- Ni2Pd (No. 164): PBE (remark: doubtful) net magnetic moment μ 0.00 μ_B/atom
- CdGeI4 (No. 6), uniaxial strain ε = -2.25% along [010]: PBE+D3(BJ) cell length a 7.341 Å, lattice parameter b 4.140 Å, unit-cell parameter c 20.73 Å, ρ 5.478 g cm⁻³, average nearest-neighbour interatomic distance 2.989 Å, minimum first-shell distance around I 2.985 Å
- Na2SbNO6 (R32): PBEsol formation energy from the elements -1.03 eV atom⁻¹
- W2MoSi6 (No. 21), ε_biax = +0.5% in the (001) plane: PET-OMAD-S+D3(BJ) (machine-learned potential) cell volume per atom 13.0 Å³/atom
- Sr2PdZnSi6 (No. 8), under 20 GPa pressure: PBE cell volume per atom 16.0 Å³/atom
- PbGe2Te3 (Immm): r2SCAN cell volume per atom 29.4 Å³/atom
- pyrochlore lanthanum dititanate, ε_biax = +2% in the (001) plane: PBE computed bandgap energy 2.66 eV; vs experimental value: unstrained La2Ti2O7 (P21): optical gap = 4.0 eV
- Hf3Nb2C5 (No. 139): PET-MAD-S 1.6 (machine-learned potential) single-crystal elastic constant C44 142.4 GPa, polycrystalline Poisson's ratio ν (Hill average) 0.208, longitudinal sound speed in the polycrystalline material 6.644 km s⁻¹, transverse sound velocity vt of the polycrystalline aggregate 4.036 km s⁻¹, θD from elastic constants 581.6 K
- Ti4C3 (No. 166), fixed Al4C3 cell: PBE D(E) averaged from about 0.2 eV below to about 0.2 eV above EF 0.714 states/eV per atom
- B2NP (No. 160), ε_biax = +0.75% in the (0001) plane: HSE06@PBE computed bandgap energy 1.27 eV
- Cd2SSe (No. 156), +1% biaxial (0001) strain at constant perpendicular cell length: PBE+D4 CBM effective mass 0.08 m0
- LaY2LuO6 (No. 6): PBEsol bulk modulus B0 141 GPa
- Nb2O5 (I4/mmm): AM05 formation energy from the elements -2.61 eV atom⁻¹; vs experimental value: Nb2O5 (phase not stated): formation enthalpy = -1905 kJ/mol (298 K)
- stannite-type copper manganese tin selenide: optB86b-vdW (remark: doubtful: it includes the strain energy of another functional's geometry) formation energy from the elements -0.27 eV atom⁻¹
- PtAu (No. 123), ε_biax = +1% in the (110) plane: EAM (force field) cell volume per atom 17.1 Å³/atom
- Re2S3Se (P3m1): PBEsol D(E) averaged from about 0.2 eV below to about 0.2 eV above EF 0.758 states/eV per atom
- MnNbSi2 (No. 4), uniaxial strain ε = +1.6% along [010]: LDA D(E) averaged from about 0.2 eV below to about 0.2 eV above EF 0.804 states/eV per atom, spin polarization near EF -9.42 %, highest spin magnetic moment among all atomic sites 0.509 μ_B
- ZrOS (P213): PBEsol CBM effective mass 0.92 m0
- zinc oxide: PBE0 computed bandgap energy 3.15 eV; vs experimental value: band gap = 3.35 eV (wurtzite, 300 K, direct)
- Ti2S3Se, sheet: MACE-MPA-0 (machine-learned potential) formation energy from the elements -1.25 eV atom⁻¹
- MgZnO2 (R-3m), +1% uniaxial strain along [0001]: rigid-ion Morse (force field) ΔE vs. the undeformed cell 0.819 meV/atom, axial stress under uniaxial loading (tensile positive) 2.840 GPa
- TaMo (No. 65): r2SCAN transverse sound velocity vt of the polycrystalline aggregate 2.403 km s⁻¹, θD from elastic constants 314.8 K
- Ba2SnPbO6 (P4/mmm): MACE-MPA-0 (machine-learned potential) bulk modulus B0 113 GPa
- Janus SnSSe (No. 156), P3m1 ordering, 50% unlike pairs: PBE+D3(BJ) cell volume per atom 23.9 Å³/atom
- Mo2GeSn (No. 187), under 4 GPa pressure: PBE (remark: doubtful) D(EF) 0.627 states/eV per atom, average Fermi velocity 2.803 10⁵ m/s
- InI3, sheet: LDA electron affinity 4.68 eV
- elpasolite K2NaCrF6: PBE formation energy from the elements -2.84 eV atom⁻¹
- Dy3Ni4P4 (Pmmm): PBE formation energy from the elements -1.13 eV atom⁻¹
- boron arsenide, nanosheet: PBEsol average nearest-neighbour interatomic distance 1.941 Å, thickness d from the bottommost to the topmost atom 0.000 Å, cell length a 3.362 Å, mean distance between the arsenic site and the 3 closest atoms 1.941 Å
- Au2MgInSn (No. 187): MACE-MPA-0 (machine-learned potential) bulk modulus B0 60 GPa
- Bi3SbTe6 (R3m), -1% biaxial strain in the (0001) plane: LDA computed bandgap energy 0.21 eV
- Hf2GeSiO8 (No. 35), +1.8% [001]/[100] shear strain: HSE06@PBE computed bandgap energy 4.69 eV